Simulation summary

Within r²SCAN, BaIr₂Ga₃ (#63) is found to have a C11 of 143 GPa, a C12 of 93.1 GPa, a C13 of 56.1 GPa, a C22 of 169 GPa, a C23 of 89.8 GPa and a C33 of 253 GPa.

Within r²SCAN, pyrite-type RhSe2 (Pa-3) is found to have a C11 of 221 GPa, a C12 of 74.2 GPa and a C44 of 45.9 GPa.